Simulation summary

| Crystal | System | Functional | Remark | D_0 [eV] |
|---|---|---|---|---|
| gas-phase dissociation HfCp2H2 → HfCp2H + H | - | PBE0-D3(BJ)//ωB97X-D3(BJ) | not checked against measurements | 3.00 |
| gas-phase bond fission of RhH(OAc)2 yielding Rh(OAc)2 + H | - | r2SCAN-D4//ωB97X-D3(BJ) | not checked against measurements | 2.69 |
| gas-phase dissociation ZnCl2(NMe3) → ZnCl2 + NMe3 | - | PBE0-D3(BJ)//ωB97X-D3(BJ) | not checked against measurements | 1.05 |
| gas-phase bond fission of NbF5(CO) yielding NbF4(CO) + F | - | B2GP-PLYP-D3(BJ)//ωB97X-D3(BJ) | not checked against measurements | 5.28 |
| gas-phase dissociation GeH3Me → GeH3 + CH3 | - | B2GP-PLYP-D3(BJ)//ωB97X-D3(BJ) | not checked against measurements | 3.28 |
| reaction Sc(SH)(g) → Sc(g) + SH(g) | - | PBE0-D3(BJ)//ωB97X-D3(BJ) | not checked against measurements; a ground state's spin is unsure | 3.36 |
| gas-phase dissociation Al(SiMe3)Cl2 → Al(SiMe3)Cl + Cl | - | B2GP-PLYP-D3(BJ)//ωB97X-D3(BJ) | not checked against measurements | 4.96 |
| the gas-phase dissociation GeH(GeH3) → GeH + GeH3 | - | PBE0-D3(BJ)//ωB97X-D3(BJ) | not checked against measurements | 2.34 |
| the gas-phase dissociation CoF → Co + F | - | ωB97M-V//ωB97X-D3(BJ) | not checked against measurements; a ground state's spin is unsure; spin-contaminated | 4.87 |
| gas-phase dissociation AlH(OSiMe3) → Al(OSiMe3) + H | - | CCSD(T)//ωB97X-D3(BJ) | not checked against measurements | 1.42 |
| the gas-phase dissociation V(SiH3)3 → V(SiH3)2 + SiH3 | - | B2GP-PLYP-D3(BJ)//ωB97X-D3(BJ) | not checked against measurements; spin-contaminated | 1.54 |
| gas-phase dissociation ZnCl2(NMe3) → ZnCl(NMe3) + Cl | - | ωB97M-V//ωB97X-D3(BJ) | not checked against measurements | 4.71 |
| gas-phase dissociation NiCl2(NHMe2) → NiCl(NHMe2) + Cl | - | r2SCAN-D4//ωB97X-D3(BJ) | not checked against measurements | 3.71 |
| the gas-phase dissociation IrCl2 → IrCl + Cl | - | PBE0-D3(BJ)//ωB97X-D3(BJ) | not checked against measurements | 4.02 |
| gas-phase bond fission of CoBr(CO)3 yielding Co(CO)3 + Br | - | ωB97M-V//ωB97X-D3(BJ) | not checked against measurements; a ground state's spin is unsure | 3.04 |
| gas-phase dissociation ZrMe → Zr + CH3 | - | B2GP-PLYP-D3(BJ)//ωB97X-D3(BJ) | not checked against measurements; a ground state's spin is unsure; spin-contaminated; an atom's spin-orbit lowering may be too small | 2.50 |
| gas-phase dissociation TaCl5(NHMe2) → TaCl4(NHMe2) + Cl | - | ωB97M-V//ωB97X-D3(BJ) | not checked against measurements | 3.56 |
| gas-phase bond fission of CFBr2 yielding CFBr + Br | - | r2SCAN-D4//ωB97X-D3(BJ) | not checked against measurements | 2.19 |
| gas-phase dissociation Mo(dmae)2 → Mo(dmae) + dmae | dmae: 2-dimethylaminoethoxo | B2GP-PLYP-D3(BJ)//ωB97X-D3(BJ) | not checked against measurements; a ground state's spin is unsure | 5.40 |
| the gas-phase dissociation TiCl2(NMe2)2 → TiCl2(NMe2) + NMe2 | - | ωB97M-V//ωB97X-D3(BJ) | not checked against measurements | 2.97 |
| reaction InF(NH2)2(g) → InF(NH2)(g) + NH2(g) | - | B2GP-PLYP-D3(BJ)//ωB97X-D3(BJ) | not checked against measurements | 2.93 |
| gas-phase bond fission of PH2Cl yielding PHCl + H | - | ωB97M-V//ωB97X-D3(BJ) | not checked against measurements | 3.28 |
| the gas-phase dissociation As(OMe) → As + OCH3 | - | r2SCAN-D4//ωB97X-D3(BJ) | not checked against measurements | 2.65 |
| the gas-phase dissociation Ti(SiH3)Cl3 → TiCl3 + SiH3 | - | r2SCAN-D4//ωB97X-D3(BJ) | not checked against measurements | 1.72 |
| gas-phase dissociation W(O)Me → WMe + O | - | PBE0-D3(BJ)//ωB97X-D3(BJ) | not checked against measurements | 7.08 |
| the gas-phase dissociation MoFCl4 → MoFCl3 + Cl | - | r2SCAN-D4//ωB97X-D3(BJ) | not checked against measurements | 2.37 |
| the gas-phase dissociation Ru(CO)4(thf) → Ru(CO)4 + THF | thf: tetrahydrofuran | B2GP-PLYP-D3(BJ)//ωB97X-D3(BJ) | not checked against measurements | 0.71 |
| gas-phase bond fission of AsH(OH) yielding As(OH) + H | - | PBE0-D3(BJ)//ωB97X-D3(BJ) | not checked against measurements | 2.75 |
| the gas-phase dissociation AsOI2 → AsOI + I | - | B2GP-PLYP-D3(BJ)//ωB97X-D3(BJ) | not checked against measurements | 0.32 |
| gas-phase dissociation ZnEt → Zn + C2H5 | - | CCSD(T)//ωB97X-D3(BJ) | not checked against measurements | 0.51 |
| gas-phase dissociation Mg(tBu)Cl → MgCl + tBu | - | ωB97M-V//ωB97X-D3(BJ) | not checked against measurements | 2.10 |
| gas-phase dissociation NiCl2(cod) → NiCl(cod) + Cl | cod: 1,5-cyclooctadiene | PBE0-D3(BJ)//ωB97X-D3(BJ) | not checked against measurements; the double hybrid and the other functionals disagree | 2.69 |